DFT results

adsorbate-free Rh(111), surface Rh atom (bonded to H and 9 Rh, and to Al of the adsorbate; 0.1 Å above the adsorbate-free surface's top heavy atom) beside reacted AlHMe2 (split into C2H6Al (on Rh) and H (on Rh)), θ = 1.01 nm⁻²
functional: r²SCAN on r²SCAN+rVV10 geometries
remark: other products may be lower
Bader charge of Rh (ground state): -0.41 e
Bader charge of Rh (with the core hole, counting its charge): -0.44 e

Ag-decorated Σ5 (210)[001] symmetric tilt grain boundary in bcc Mo, 1.13 solutes per nm² of boundary
functional: r²SCAN
remark: this method missed its lab check
segregation energy from its most stable site in bulk Mo (negative if bound) (most stable site): -1.20 eV

isolated system of one neutral yttrium atom and one neutral zirconium atom, lowest-energy state found, with respect to the isolated atoms
functional: scalar-relativistic LDA
remark: not checked against measurements
interaction energy (1.3 Å apart): 52.28 eV
interaction energy (1.4 Å apart): 32.78 eV
interaction energy (1.5 Å apart): 19.91 eV
interaction energy (1.6 Å apart): 11.28 eV
interaction energy (1.8 Å apart): 1.857 eV
interaction energy (2 Å apart): -1.673 eV

SH substituting for Se in freestanding monolayer 2H-WSe2
functional: r²SCAN+rVV10
remark: such values missed their lab check
transition level above valence band (+1/0): 1.08 eV
transition level below conduction band (+1/0): 0.62 eV
transition level relative to the vacuum level (+1/0): -4.26 eV
transition level above valence band (0/-1): 1.95 eV
transition level below conduction band (0/-1): -0.25 eV
transition level relative to the vacuum level (0/-1): -3.39 eV

a-InGaZnO (In:Ga:Zn = 4:2:3), Zn atom (bonded to 4 O at 1.97 to 2.07 Å), pristine, quenched model 5
functional: r²SCAN
remark: such values missed their lab check; a learned potential made the glass
quadrupole coupling C_Q of ⁶⁷Zn: -10.1 MHz
field-gradient asymmetry η: 0.71

Si vacancy near the interface of SiO2 on 4H-SiC(11-20), site coordinated to 4 C in the 4H-SiC layer, at a distance of 5.3 Å from interface 2
functional: HISS
remark: one site in one model; the defect moves or rebonds away from this site; the same calculation in HSE06 missed its lab check
effective correlation energy U (charge +1): 0.87 eV
effective correlation energy U (charge 0): -0.37 eV
effective correlation energy U (charge -1): 0.91 eV

AlClI2 adsorbed on Al/Ir-terminated IrAl(110)
functional: r²SCAN+rVV10//rev-vdW-DF2
remark: the same calculation in rev-vdW-DF2 missed its lab check on binding energies
harmonic free energy of adsorption at 10 Pa (200 °C): -2.19 eV
harmonic free energy of adsorption at 10 Pa (300 °C): -1.92 eV
harmonic free energy of adsorption at 10 Pa (400 °C): -1.65 eV

gadolinium-doped wurtzite AlN (33.3% of cation sites), (0001) film, biaxial strain ε = -3%, one quasi-random cation arrangement in an Al32Gd16N48 cell
functional: r²SCAN+rVV10
volume per cation site: 24.64 Å³
c/a ratio: 1.659
mean internal parameter u: 0.3764
mean in-plane stress (positive if tensile): -7.8 GPa